Calculations on C₂₆La₆Zr₂₁ (Fm3̄m) with DFT-r2SCAN yield an E_f of -0.66 eV atom⁻¹.

With DFT-r2SCAN, we obtain for Ga₁₇Ru₆Sc₆ (Fm3̄m) an E_f of -0.59 eV atom⁻¹.

With DFT-HSE06, we obtain for ilmenite-type magnesium metastannate an E_f of -2.13 eV atom⁻¹.

With DFT-r2SCAN, we obtain for FLaO₅Sc₂Sr (Cmc2₁) an E_f of -3.78 eV atom⁻¹.

Calculations on N₂O₆Sr₉ (P3̄1m) with DFT-HSE06 yield an E_f of -2.04 eV atom⁻¹.

Calculations on Cu₃Ge₂La₄O₆ (C2/m) with DFT-r2SCAN yield an E_f of -2.32 eV atom⁻¹.

Calculations on La₂N₄ThY (P2/c) with DFT-r2SCAN yield an E_f of -1.71 eV atom⁻¹.

Calculations on GeSc₂Se (P6₃/mmc) with DFT-r2SCAN yield an E_f of -1.41 eV atom⁻¹.

Calculations on Ru₄Sb₂Ti₃ (R3m) with DFT-r2SCAN yield an E_f of -0.68 eV atom⁻¹.

With DFT-r2SCAN, we obtain for CuO₂Pr (P6₃/mmc) an E_f of -2.40 eV atom⁻¹.

Calculations on BiSbTe₃ (P2/m) with r2SCAN+rVV10 yield an E_f of -0.20 eV atom⁻¹.

Calculations on O₇Ti₆ (R3̄) with DFT-r2SCAN yield an E_f of -2.83 eV atom⁻¹.

With DFT-r2SCAN, we obtain for BiO₆Y₃ (Ia3̄) an E_f of -3.19 eV atom⁻¹.

With DFT-HSE06, we obtain for NaO₁₂TaW₃ (C2) an E_f of -2.29 eV atom⁻¹.

With r2SCAN+rVV10, we obtain for silver bismuth diselenide (AgBiSe₂) (Pnma) an E_f of -0.29 eV atom⁻¹. Experiment gives AgBiSe2 (P-3m1) a formation enthalpy of -94.1 kJ/mol (298 K, EMF).

With DFT-r2SCAN, we obtain for AlN₄Ta₃ (P6₃/mmc) an E_f of -1.31 eV atom⁻¹.